KNaZnO2 in No. 15, Se dopant on an O site (Se_O), 12.5% Se by HSE06 hybrid DFT -> a-axis length 7.076 Å, lattice constant b 10.29 Å, c lattice constant 5.562 Å, average distance from the dopant site to its 4 nearest neighbors 2.607 Å, volumetric strain based on volume per atom 10.18 %
ordered In0.75Ga0.25Se0.75S0.25, free-standing 2D crystal by r2SCAN+D3(BJ)-ATM -> E_vac − E_VBM 6.26 eV
Na4NpO5 in No. 87 by r2SCAN meta-GGA -> net spin moment 0.10 μB per atom
ZnTa2N4 in No. 227 by r2SCAN meta-GGA -> volume per atom 11.8 Å^3/atom
(110) Y4TaN5 surface in No. 79, 10.5 Å film by HSE06 hybrid DFT -> E_vac − E_F 2.55 eV
(11-20) InAlNSb surface in No. 156, 5.8 Å film by HSE06 hybrid DFT (remark: doubtful: this k-mesh is coarse for a metal) -> E_vac − E_VBM 5.06 eV
TaW7 in No. 200, Mn dopant on a W site (Mn_W) (14-fold site), 3.57% Mn by DFT (PBEsol) -> mean density of states in a window of roughly ±0.4 eV centred on E_F 0.574 states/eV per atom
(110) TaCo4Al5 surface in No. 123, 6.0 Å film by WC -> calculated bandgap energy 0.00 eV
LiI in Fm-3m, (110) surface, 6.3 Å film by DFT (PBEsol) -> E_vac − E_VBM 5.48 eV; vs experimental value: LiI (Fm-3m): ionisation energy = 7.3 eV (photoemission threshold)
(100) LiEuO2 surface in No. 62, 11.3 Å film by HSE06 hybrid DFT -> highest spin magnetic moment among all atomic sites 5.950 Bohr magnetons
(100) PtTe5 surface in No. 10, 20.4 Å film by vdW-DF3-opt2 -> mean density of states in a window of roughly ±0.2 eV centred on E_F 0.466 states/eV per atom
(100) Sc2Ti2Sn2O surface in No. 139, 10.3 Å film by DFT-LDA -> E_vac − E_F 3.82 eV